Calculated properties

At the r2SCAN+rVV10 level, a surface O atom (bonded to Ga and 2 In; 2.9 Å below the adsorbate-free surface's top heavy atom) beside reacted InEt3 (split into C4H10In (on O) and C2H5 (on In)) on bare a-InGaZnO4 surface (areal coverage of 0.86 per square nanometer) (remark: one small patch, and a learned potential made the glass; other products may be lower) shows an interatomic distance between bonded O and Ga atoms of 1.83 Å, a minimum O–In bond length of 2.08 Å and a maximum O–In bond length of 2.39 Å.